compound, space group, functional, result
Ti2MnIr2AgGa2, P-4m2, r2SCAN, AFM–PM transition temperature T_N 535 K; mean-field ordering temperature 678 K; spin-wave velocity along the fastest direction 36 km s⁻¹; minimum magnon velocity v_min 26 km s⁻¹
FrCr5S8, C2/m, r2SCAN, AFM–PM transition temperature T_N 135 K; T_CW 103 K; spin-wave velocity along the fastest direction 6.8 km s⁻¹; minimum magnon velocity v_min 3.3 km s⁻¹